compound & case & functional & remark & log10 of the forward rate constant in s⁻¹ at 200 °C & log10 of the forward rate constant in s⁻¹ at 300 °C & log10 of the forward rate constant in s⁻¹ at 400 °C & log10 of the backward rate constant in site⁻¹ s⁻¹ at 300 °C and unit coverages \\
\hline
decomposition of chemisorbed HI into hydrogen and iodine adatoms on Mo(110) pre-covered with 6.2 iodine atoms per nm² & simulation cell of 1.12 nm² in the surface plane & harmonic transition-state theory on rev-vdW-DF2 & this method missed its lab check on clean surfaces' barriers & 12.3 & 12.5 & 12.6 & -5.1 \\